{"compound": "AlGaTe3", "space_group": "P21/m, #11", "method": "HSE06+D3(BJ)", "conduction-band effective mass [m0]": 0.25}